orthorhombic AuCeKS$_{3}$ in Cmcm was studied in r2SCAN+rVV10 shifted to the HSE06 gap, where its computed energy difference ΔE (absorption onset minus band gap) equals 0.27 eV, its optical absorption edge at 10 μm⁻¹ (direct transitions only) equals 2.17 eV, its 589 nm absorption coefficient due to k-conserving transitions equals 3.7 per μm and its ideal solar cell efficiency for a 0.5 μm thick absorber with direct absorption only equals 18.5 %.